DFT results

crystal, space group, method, result
triclinic Ag3(HSeO4)(SeO4), "P1, no. 1", DFT (r2SCAN), average volume per atom 13.7 A^3/atom
rhombohedral ScNb(BO3)2, "R-3, no. 148", DFT (r2SCAN), calculated bandgap energy 0.75 eV
cubic V2FeIr, "Fm-3m, no. 225", DFT (r2SCAN), net magnetization 0.24 μB/atom
monoclinic SrAcFeTaO6, "P2_1, no. 4", r2SCAN+U, K_0 147 GPa